DFT results

| formula | space group | case | functional | calculated band gap [eV] | experiment |
|---|---|---|---|---|---|
| bismuth nickel aluminum oxide BiNi₂AlO₆ | Pbcm | - | r²SCAN+U+rVV10 | 0.00 | - |
| Li₂B₄O₇ | I4₁cd | start: r²SCAN | GW (G0W0@r²SCAN) | 9.42 | optical gap = 7.3 eV (absorption edge) |
| YCrMoN4 | Imm2 | - | DFT (r2SCAN) | 0.00 | - |
| francium silver gallium fluoride Fr₂AgGaF₆ | Fm-3m | - | HSEsol | 4.66 | - |
| manganese aluminum germanide MnAl₃Ge | Pmm2 | - | DFT (r2SCAN) | 0.00 | - |
| intermetallic Sc₂W | I4/mcm | - | DFT (r2SCAN) | 0.00 | - |
| Na2Cd12Se2S13 | P1 | - | hybrid DFT (HSE06) | 1.31 | - |
| Al₅GaBe₂Si₂N₁₀ | P2₁ | - | DFT (r2SCAN) | 5.19 | - |
| magnesium zirconium telluride MgZrTe₃ | Pnma | - | r²SCAN+rVV10 | 0.81 | - |
| lanthanum magnesium nitride LaMg₃N₃ | C2/m | - | DFT (r2SCAN) | 1.55 | - |
| lanthanum platinum gallium phosphide La₅PtGa₃P | Imm2 | - | hybrid DFT (HSE06) | 0.00 | - |
| niobium vanadium oxide NbV₇O₈ | I-42m | - | hybrid DFT (HSE06) | 1.53 | - |